Computed values

Ni5Pt4 (space group C2/m); r²SCAN; density: 15.14 g/cm³; cohesive energy: 5.19 eV/atom; states at Fermi level: 0.592 per eV per atom